Task: estimate the MACE-MPA-0 (machine-learned potential) result for Hf1 N1 Ti2 (Cmmm).
Answer: K_0 147 GPa

Task: estimate the GGA-PBEsol result for K2PdH6 (Fm-3m).
Answer: enthalpy of formation -0.29 eV atom⁻¹

Q: What does LDA give for an Al1 Hf2 Mg1 Ni4(10-10) slab (P-3m1) (3.6 Å film)?
A: The electron work function is 3.62 eV.

Q: What does GGA-PBEsol give for a CuPt-ordered GaP0.5As0.5(11-20) slab (5.9 Å film)?
A: The electron affinity (EA) is 4.97 eV.